{"compound": "CH3O on Cu(111)", "system": "supercell area of 0.9 nm²", "method": "r2SCAN+rVV10//rev-vdW-DF2", "remark": "the surface itself rearranges; at best metastable in rev-vdW-DF2; a forced packing, past saturation", "ΔE_f per adsorbate at θ = 11.1 nm⁻² (ref. CH4(g), H2O(g), H2(g)) [eV]": 1.50}
{"compound": "monoclinic (P21/c) HfO2 with Ce on 6.25% of the cation sites", "system": "clamped to the polar phase's (001) plane at +2% biaxial strain, in its own lowest orientation, one quasi-random Hf30Ce2O64 cell", "method": "r2SCAN", "remark": "not checked against measurements", "⟨ε^S⟩, static relative permittivity": 18.6, "ε_zz(0) at fixed strain, z along the film normal, long and twofold axes perpendicular to z": 21.1, "mean optical dielectric constant": 4.66, "lowest principal clamped static permittivity ε^S": 15.8, "ε_2^S (static, ε_1^S ≤ ε_2^S ≤ ε_3^S, principal values)": 18.9, "highest principal static k value at fixed strain": 21.2}
{"compound": "near-interface Ge dangling bond with three Ge back-bonds at Al2O3/Ge(001)", "system": "0.6 Å into the Ge from interface 2, the lower (001) face of Ge against Al2O3, total charge +1, reaction: Ge-H + H on an anion → bare Ge + H2", "method": "HISS", "remark": "one path at one site in one model; a doubtful saddle; no saddle lies above both ends; the path dips below its start; the reactants have a lower arrangement; not checked against measurements", "forward activation energy [eV]": 2.34}
{"compound": "an isolated pair of neutral He and Cd atoms", "system": "lowest electronic state found, relative to the separate atoms", "method": "scalar-relativistic ωB97M-V", "remark": "not checked against measurements", "interaction energy at a separation of 0.3 Å [eV]": 848.0, "interaction energy at a separation of 0.35 Å [eV]": 585.3, "interaction energy at a separation of 0.4 Å [eV]": 412.3, "interaction energy at a separation of 0.45 Å [eV]": 297.1, "interaction energy at a separation of 0.5 Å [eV]": 219.1, "interaction energy at a separation of 0.6 Å [eV]": 127.1}